Q: What does HSE06-D3(BJ)//r2SCAN+rVV10 give for the etch step (*Ge)3GeH + HF(g) + H2O(g) → (*Ge)2GeHF + *GeH + H2O(g) (HF breaking the Ge-Ge back bond, with H2O as the proton's relay) on hydrogen-terminated germanium (111) with one Ge-H bond per top-layer atom (1.25 nm² supercell) (remark: r2SCAN+rVV10 missed its lab check on barriers)?
A: The activation barrier (from the adsorbed state) is 2.56 eV, the transition-state energy (relative to the separated reactants) is 1.92 eV and the reverse barrier (from the adsorbed products) is 1.47 eV.

Task: estimate the r2SCAN+rVV10 result for the reaction Si-H* + AlCl3 → Si-AlCl2* + HCl (ligand exchange on a hydrogen-ended surface) on Si(100)-2×1 with both atoms of every dimer capped by a single H (surface cell area 1.18 nm²) (remark: not checked against measurements).
Answer: activation barrier (from the adsorbed state) 1.49 eV, transition-state energy (relative to the separated reactants) 0.77 eV, reverse barrier (from the adsorbed products) 0.36 eV and overall barrier (largest rise from any state to a later one, desorption included) 1.71 eV

Task: estimate the r2SCAN+rVV10 result for the reaction C6H5O* + H* → phenol at a full inhibitor layer of phenol (bound by phenol + OH* → C6H5O* + H2O; 3.6 per nm²) on amorphous Al2O3 film surface with an areal OH density of 7.2/nm² (1.11 nm² surface unit cell) (remark: this method missed its lab check on layers' densities and losses; one patch of a glass that a learned potential made; the slab has a lower form).
Answer: activation barrier 0.54 eV, reaction energy (to the adsorbed products) 0.34 eV, reaction energy (to the separated products) 1.21 eV and desorption energy of the gaseous product 0.87 eV

Q: What does rev-vdW-DF2//r2SCAN+rVV10 give for the etch step *ZrF4 + HCl(g) → *ZrF4-Cl + H (on 1 O) (HCl splitting its H-Cl bond) on fluorinated monoclinic ZrO2(-111), with 18.0 F per nm² (at a site with one Zr that starts bonded to O at 1.97, O at 1.99, O at 2.24, F at 2.02, F at 2.07, F at 2.16 and F at 2.36 Å, 1.33 nm² cell) (remark: not checked against measurements; a lower path may exist; the saddle may be that of another motion; the surface is metastable, as it has a lower form)?
A: The activation barrier (from the adsorbed state) is 1.55 eV, the transition-state energy (relative to the separated reactants) is 1.22 eV and the overall barrier (largest rise from any state to a later one) is 1.55 eV.

Q: What does rev-vdW-DF2//r2SCAN+rVV10 give for the etch step *GaCl + *N + HF(g) + HF(g) → *GaCl-F + *N-H + HF(g) (HF splitting its H-F bond over GaCl and N, with a second HF as the proton's relay) on GaN(0001), with three Cl for every four top Ga atoms (site with one N atom initially bonded to four Ga atoms (1.93, 1.94, 1.95, 1.98 Å), 1.05 nm² surface cell) (remark: not checked against measurements; a higher saddle may lie on the way; other bonds change too; the polar slab has an unscreened field; the saddle covers only a later part of the step)?
A: The activation barrier (from the adsorbed state) is 1.84 eV, the transition-state energy (relative to the separated reactants) is 1.13 eV and the overall barrier (largest rise from any state to a later one, desorption included) is 1.84 eV.

Task: estimate the RPBE//r2SCAN+rVV10 result for the reaction HfCpCl3 → C5H4Cl3Hf* + H* (by C-H scission; HfCpCl3 = trichloro(cyclopentadienyl)hafnium) on Mo(110) (clean surface) (1.12 nm² surface unit cell) (remark: r2SCAN+rVV10 missed its lab check on barriers; a lower path may exist; other bonds change too; the adsorbed molecule has a nearly broken bond).
Answer: activation barrier (from the adsorbed state) 0.66 eV

Task: estimate the optB88-vdW//r2SCAN+rVV10 result for the reaction O-[C4H12NSi]* + MoCl5 → O-MoCl4* + [C4H12NSi]Cl at a full inhibitor layer of bis(dimethylamino)dimethylsilane (bound by SiMe2(NMe2)2 + H* → SiC4H12N* + C2H7N; 0.7 per nm²) on SiOCH model surface of methylated a-SiO2 (2.8 Si-CH3/nm², 1.4 OH/nm²) (1.45 nm² surface unit cell) (remark: not checked against measurements; one patch of a glass that a learned potential made; the adsorbed precursor is ionized, so this holds only at about one per cell; the slab may have a lower form).
Answer: activation barrier (from the adsorbed state) 2.79 eV

Task: estimate the RPBE//r2SCAN+rVV10 result for the ligand transfer F* + CCl4 → Cl* + CFCl3, which hands Cl to a top Ga atom (originally bonded to 3 F and 2 O) on fluorinated β-Ga2O3(010), with 11.6 F per nm² (1.37 nm² cell) (remark: r2SCAN+rVV10 missed its lab check on barriers; the saddle may be that of another motion; the surface is metastable, as it has a lower form).
Answer: activation barrier (from the adsorbed state) 0.30 eV, transition-state energy (relative to the separated reactants) 0.85 eV and reverse barrier (from the adsorbed products) 0.29 eV

Task: estimate the rev-vdW-DF2//r2SCAN+rVV10 result for the reaction N-H* + Hf(OtBu)4 → N-Hf(OtBu)3* + tBuOH (Hf(OtBu)4 = tetrakis(tert-butoxo)hafnium) at a full inhibitor layer of acetic acid (bound by AcOH + NH2* → C2H3O2* + NH3; 4.3 per nm²), less one molecule per cell, on a-Si3N4 with 4.3 NH2/nm² and 4.3 NH/nm² (1.16 nm² surface unit cell) (remark: not checked against measurements; crowded by its periodic images; its edge-sharing tetrahedra may be unusually reactive; one patch of a glass that a learned potential made; the slab has a lower form).
Answer: activation barrier (from the adsorbed state) 2.29 eV

Q: What does HSE06-D3(BJ)//r2SCAN+rVV10 give for the reaction B2H6(g) → BH3* + BH3(g) (dissociative adsorption; one BH3 stays on the Ge atom) at the two atoms of one dimer (bare Ge and bare Si) on otherwise H-covered Ge(001)-2×1 (2.56 nm² cell) (remark: r2SCAN+rVV10 missed its lab check on barriers; the products lie above the transition state; the saddle covers only part of the step)?
A: The activation barrier (from the adsorbed state) is 0.23 eV, the transition-state energy (relative to the separated reactants) is -0.13 eV and the overall barrier (largest rise from any state to a later one, desorption included) is 0.65 eV.

Task: estimate the HSE06-D3(BJ)//r2SCAN+rVV10 result for the reaction SiH2Cl2(g) → SiHCl2* + H* (dissociative adsorption; SiHCl2 goes to the P atom and H to the Ge atom) at the two atoms of one dimer (bare Ge and bare P) on clean Ge(001)-(2×1) (surface cell area 2.56 nm²) (remark: r2SCAN+rVV10 missed its lab check on barriers).
Answer: activation barrier (from the adsorbed state) 0.43 eV, reverse barrier 1.49 eV and overall barrier (largest rise from any state to a later one) 0.43 eV

Q: What does HSE06-D3(BJ)//r2SCAN+rVV10 give for the reaction Cl* + H* → HCl(g) (recombinative desorption) at neighbouring atoms of two dimers in one row (Ge-Cl and Ge-H) on otherwise clean Ge(001)-2×1, with one C atom as the first atom's partner in its dimer (2.56 nm² cell) (remark: r2SCAN+rVV10 missed its lab check on barriers)?
A: The activation barrier is 1.66 eV and the reverse barrier (from the adsorbed products) is 0.25 eV.

Task: estimate the rev-vdW-DF2//r2SCAN+rVV10 result for the reaction C2H4(g) → C2H4* (addition to dangling bonds; one C atom bonds to each site) at an atom of a step's edge and the lower terrace's nearest (bare C and bare Si) on 4H-SiC(0001) with single-bilayer steps and hydrogen passivation everywhere but the reaction site (surface cell area 2.62 nm²) (remark: r2SCAN+rVV10 missed its lab check on barriers).
Answer: activation barrier (from the adsorbed state) 0.13 eV, transition-state energy (relative to the separated reactants) -0.11 eV, reverse barrier 3.68 eV and overall barrier (largest rise from any state to a later one) 0.13 eV

Q: What does ωB97M-V//r2SCAN+rVV10 give for the etch step *Ti + *OH + HCl(g) → *Ti-Cl + H2O(g) (HCl turning OH into H2O; once the site has reacted with 1 HCl) on bare anatase TiO2(101) (1.16 nm² cell) (remark: not checked against measurements; the barrier may be largely the molecule's release from another site)?
A: The activation barrier (from the adsorbed state) is 0.63 eV, the transition-state energy (relative to the separated reactants) is -0.01 eV, the reverse barrier (from the adsorbed products) is 0.60 eV and the overall barrier (largest rise from any state to a later one, desorption included) is 0.73 eV.

Q: What does PBE0-D3(BJ) on r2SCAN+rVV10 geometries give for the reaction Si-H + H2S → Si-SH + H2 of one molecule with one Si-H bond in a-SiN:H ([H] = 20 at.%, cell composition Si44N62H26) (site-averaged over 3 representative bonds) (remark: barely checked against measurements; the glass is a bond-switching model; probably about 0.2 eV too low, to judge by coupled cluster on molecules; at some sites it includes the molecule's move from another atom, where it may react more easily)?
A: The activation barrier (from the molecule's lowest state beside the bond) is 1.42 eV.

Task: estimate the r2SCAN+rVV10 result for the reaction Al-N + H2O → Al-OH + H-N of one molecule with one Al-N bond in non-crystalline Al3O3N (at the bond with the lowest-energy activated complex found) (remark: barely checked against measurements; a learned potential made the glass; probably about 0.2 eV too low, to judge by coupled cluster on molecules; the search is unsure in glasses with a metal; the molecule may have easier ways to react).
Answer: activation barrier (from the molecule's lowest state beside the bond) 0.47 eV

Q: What does HSE06-D3(BJ)//r2SCAN+rVV10 give for the etch step *NH2 + *NH → *N + NH3(g) (NH3 forming from NH2 and a neighbouring NH; once the site has reacted with 3 HCl) on bare AlN(10-10) surface (surface unit cell of 0.93 nm²) (remark: not checked against measurements; the initial surface may have a lower form)?
A: The activation barrier is 3.27 eV and the reverse barrier (from the adsorbed products) is 0.38 eV.

Q: What does HSE06-D3(BJ)//r2SCAN+rVV10 give for the reaction O-H* + MoO2(acac)2 → O-MoO(OH)(acac)2* (MoO2(acac)2 = bis(acetylacetonato)dioxomolybdenum) on amorphous Ta2O5 film surface with an areal OH density of 4.7/nm² (1.27 nm² surface unit cell) (remark: r2SCAN+rVV10 missed its lab check on barriers; one patch of a glass that a learned potential made; the slab has a lower form)?
A: The activation barrier (from the adsorbed state) is 1.27 eV and the transition-state energy (relative to the separated reactants) is -0.83 eV.

Task: estimate the rev-vdW-DF2//r2SCAN+rVV10 result for the reaction SiMe3(NMe2) → C5H14NSi* + H* (by C-H scission; SiMe3(NMe2) = (dimethylamino)trimethylsilane) on clean NiSi(010) facet (space group No. 62 in the Pnma setting, shortest lattice vector b) (1.13 nm² surface unit cell) (remark: r2SCAN+rVV10 missed its lab check on barriers; the slab has a lower form).
Answer: activation barrier (from the adsorbed state) 1.06 eV and transition-state energy (relative to the separated reactants) -0.23 eV

Q: What does HSE06-D3(BJ)//r2SCAN+rVV10 give for the ligand transfer F* + SnCl4 → Cl* + SnFCl3, which hands Cl to a top Hf atom (originally bonded to 5 F and 1 O) on amorphous HfO2 with 6.7×10¹⁴ F atoms/cm² (surface unit cell of 1.19 nm²) (remark: r2SCAN+rVV10 missed its lab check on barriers; a higher saddle may lie on the way; a lower path may exist; one patch of a glass that a learned potential made; the barrier may be largely the molecule's release from another site; the surface is metastable, as it has a lower form)?
A: The activation barrier (from the adsorbed state) is 0.92 eV, the transition-state energy (relative to the separated reactants) is -0.35 eV, the reverse barrier (from the adsorbed products) is 0.25 eV and the overall barrier (largest rise from any state to a later one, desorption included) is 1.83 eV.